First-principles data

Co(IO3)2 in P21, no. 4 by r2SCAN+U => shear modulus 22 GPa, modulus of elasticity 54 GPa
Ruddlesden-Popper Ba4Zr3S10 in I4/mmm, no. 139 by r2SCAN+rVV10 => shear modulus 36 GPa, modulus of elasticity 93 GPa
Mg2Al2Po5 in P-3m1, no. 164 by r2SCAN+rVV10 => shear modulus 15 GPa, modulus of elasticity 39 GPa
Nb4Re2N in Fd-3m, no. 227 by r2SCAN meta-GGA => shear modulus 88 GPa, modulus of elasticity 238 GPa
Ge2WO5 in P21/c, no. 14 by r2SCAN+rVV10 => shear modulus 13 GPa, modulus of elasticity 32 GPa
LaPd3Se4 in Pm-3n by r2SCAN+rVV10 => shear modulus 28 GPa, modulus of elasticity 76 GPa
Ba3Zn2Sb4 in C2/m, no. 12 by r2SCAN meta-GGA => shear modulus 21 GPa, modulus of elasticity 52 GPa
SnV2O6 in P42/mnm, no. 136 by r2SCAN meta-GGA => shear modulus 119 GPa, modulus of elasticity 308 GPa
corundum (Al2O3) by r2SCAN+rVV10 => shear modulus 167 GPa, modulus of elasticity 412 GPa; vs expt.: shear modulus = 162 GPa (α (corundum), ceramic, 99.9% pure), Young's modulus = 390 GPa (α, ceramic)
CuHg2GaSe4 in I-4, no. 82 by r2SCAN+rVV10 => shear modulus 20 GPa, modulus of elasticity 54 GPa
LiGaTeS in Pna21, no. 33 by r2SCAN meta-GGA => shear modulus 18 GPa, modulus of elasticity 45 GPa
ε-FeO(OH) by r2SCAN+U => shear modulus 91 GPa, modulus of elasticity 226 GPa
Ni2Mn3O8 in R-3m by r2SCAN+U => shear modulus 38 GPa, modulus of elasticity 105 GPa
In2SiS3 in P-1, no. 2 by r2SCAN+rVV10 => shear modulus 9 GPa, modulus of elasticity 23 GPa
SrHf3N4 in R-3m by r2SCAN meta-GGA => shear modulus 150 GPa, modulus of elasticity 365 GPa
β-TaON in P21/c by r2SCAN meta-GGA => shear modulus 142 GPa, modulus of elasticity 366 GPa
Ti6Ga2C in P4/mmm by r2SCAN meta-GGA => shear modulus 81 GPa, modulus of elasticity 204 GPa
rhombohedral Ca3SiO5 in R3m, no. 160 by r2SCAN meta-GGA => shear modulus 54 GPa, modulus of elasticity 139 GPa; vs expt.: Ca3SiO5 (phase not stated): Young's modulus = 135 GPa
Y4HfN5 in I4/m, no. 87 by r2SCAN meta-GGA => shear modulus 141 GPa, modulus of elasticity 339 GPa
NaAgGa2O4 in I-4, no. 82 by r2SCAN meta-GGA => shear modulus 30 GPa, modulus of elasticity 81 GPa
Sr5P8 in C2/m, no. 12 by r2SCAN meta-GGA => shear modulus 34 GPa, modulus of elasticity 83 GPa
Cu2ZrSeS2 in C2/m, no. 12 by r2SCAN meta-GGA => shear modulus 22 GPa, modulus of elasticity 58 GPa
MnCoGa in I4mm, no. 107 by r2SCAN meta-GGA => shear modulus 71 GPa, modulus of elasticity 186 GPa
La4SnTe3 in I4/mmm, no. 139 by r2SCAN meta-GGA => shear modulus 30 GPa, modulus of elasticity 75 GPa